First-principles data

PBEsol gives TiNiCuSi2 (I-4m2) (on the lattice of ZrNiCuSi2) (remark: without LO-TO splitting) a highest optical phonon frequency at Γ of 531 1/cm.

HSE06 predicts that tetragonal K2ZnO2 (I4/mmm) has a calculated energy band gap of 3.5 eV.